Simulation summary

r²SCAN gives triclinic ordered Rb0.4Na0.6N3 in P-1, no. 2 a mean atomic volume of 17 A^3/atom.

r²SCAN gives SbSI in Pnma a heat of formation of -0.4 eV atom⁻¹. Experimentally, SbSI (phase not stated) has a formation enthalpy of -25.4 kcal/mol (vapour pressure measurement).

r²SCAN gives triclinic Li3CN5 in P-1, no. 2 a mean atomic volume of 11 A^3/atom.

evGW0 from PBE predicts that trigonal CaC2 in P3_121, no. 152 has a minimum vertical QP gap in eigenvalue-only self-consistent GW with fixed W (evGW0) of 5.08 eV.

HSE gives orthorhombic PbBaBr4 in Pmc2_1, no. 26 a computed bandgap energy of 4.0 eV.

HSE gives tetragonal Pd4Rb3F12 in P4/mmm, no. 123 a computed bandgap energy of 1.2 eV.

HSE gives norsethite BaMgC2O6 in R-3c, no. 167 a computed min. direct gap of 6.28 eV.

HSE predicts that NaBiTc2O6 in R3 has a net magnetic moment μ of 0.0 μB per atom.

r²SCAN predicts that monoclinic Ta3UYbGe4 in P2_1, no. 4 has a heat of formation of -0.5 eV atom⁻¹.

r²SCAN gives rhombohedral V2GdFrO7 in R3m, no. 160 a mean atomic volume of 21 A^3/atom.

r²SCAN gives trigonal MnNa8O in P-3m1, no. 164 a heat of formation of -0.3 eV atom⁻¹.

r2SCAN+rVV10 gives rhombohedral CsBrF2 in R-3m, no. 166 a B0 of 24 GPa.

r²SCAN predicts that monoclinic Pd12ScCa3Ge2 in P2_1/m, no. 11 has a ρ_calc of 8.35 g/cm³, a formation energy with respect to competing phases of 18 meV per atom, an energy of cohesion of 4.46 eV atom⁻¹ and a DOS at EF of 0.25 per eV per atom.

r²SCAN gives hexagonal GaPdTh in P-62m, no. 189 a net magnetic moment μ of 0.0 μB per atom.

r²SCAN predicts that Ba3TaSe5 in P63/mcm has a ρ_calc of 6.33 g/cm³, a formation energy with respect to competing phases of 158 meV per atom, an energy of cohesion of 4.72 eV atom⁻¹ and a DOS at EF of 0.36 per eV per atom.

LDA against the same mixture predicts that hexagonal NaC6 in P6_3/mmc, no. 194 (compare: mixture) has an E(compound) − E(competing-phase mixture) in DFT-LDA of -2 meV per atom.

r2SCAN+rVV10 gives orthorhombic SO2 in Aea2, no. 41 a net magnetic moment μ of 0.0 μB per atom.

r²SCAN predicts that orthorhombic Zn3Tm in Pnma, no. 62 has a Tm d-orbital contribution to the DOS at the Fermi level of 0.88 per eV per Tm atom.

r2SCAN+U gives CoFe2O2F4 in P42/mnm a net magnetic moment μ of 0.0 μB per atom.

r²SCAN gives tetragonal WSrO4 in I4_1/amd, no. 141 a ρ_calc of 5.49 g/cm³, a formation energy with respect to competing phases of 49 meV per atom and an energy of cohesion of 6.36 eV atom⁻¹. In the lab, WSrO4 (scheelite, I41/a) shows a density of 6.35 g/cm³ (calculated from X-ray cell).

r²SCAN gives monoclinic AgPdCsAs2 in P2_1/m, no. 11 a shear elastic modulus of 5 GPa and a modulus of elasticity of 15 GPa.

r²SCAN predicts that chalcopyrite-type CuPN2 has a computed min. direct gap of 2.37 eV.

HSEsol predicts that Rb2TiSe3 in Cmcm has a net magnetic moment μ of 0.0 μB per atom.

r²SCAN gives hexagonal CoSr3O5 in P6_3, no. 173 a mean atomic volume of 16 A^3/atom.

r2SCAN+rVV10 predicts that rhombohedral Ni2La2CsSe2 in R-3m, no. 166 has a mean atomic volume of 28 A^3/atom.

r2SCAN+rVV10 predicts that Fr2TeAt6 in P63mc has a ρ_calc of 7.04 g/cm³ and a formation energy with respect to competing phases of 17 meV per atom.

r²SCAN gives trigonal Os2BaO6 in P-31m, no. 162 a ρ_calc of 7.48 g/cm³ and an energy of cohesion of 5.53 eV atom⁻¹.

GGA-PBE predicts that CsCl-type MgNd has a heat of formation of -0.1 eV atom⁻¹.

r²SCAN predicts that LuBiO3 in Pna21 has a net magnetic moment μ of 0.0 μB per atom.

PBE0 gives cubic Rb2GeF6 in Fm-3m, no. 225 a net magnetic moment μ of 0.0 μB per atom.

r2SCAN+U+rVV10 predicts that monoclinic NbFeCl6 in C2, no. 5 has a computed min. direct gap of 0.61 eV.

r²SCAN gives Fe5O6(OH)2 in Imm2 a heat of formation of -1.5 eV atom⁻¹.